Calculated properties

Task: estimate the DFT-PBEsol result for KCu3O2 in R-3m.
Answer: orientationally averaged effective hole mass (harmonic average) 3.286 m0, Voigt–Reuss–Hill shear modulus 6.60 GPa, VRH-averaged elastic modulus E 19.10 GPa, elastic stiffness coefficient c11 97.22 GPa and elastic stiffness coefficient c12 88.73 GPa

Q: What does HSE06@PBE give for In4SeS3 in P3m1?
A: The calculated Eg^dir is 1.353 eV.

Q: What does PBE+U give for LiNiRhF6 in P42nm?
A: The magnetic moment per atom is 0.2 μB per atom.

Task: estimate the DFT-PBE result for MnPO4 in Cmcm ((001) in-plane biaxial strain of -2%).
Answer: lattice constant a 5.182 angstrom, b-axis length 7.648 angstrom, cell parameter along the c axis 6.620 angstrom, mass density 3.795 g/cm³, mean nearest-neighbour (NN) spacing 1.599 angstrom and minimum first-shell coordination distance d_min of P 1.536 angstrom
When unstrained MnPO4 (purpurite, Pnma) is measured, the density is 3.4 g/cm³.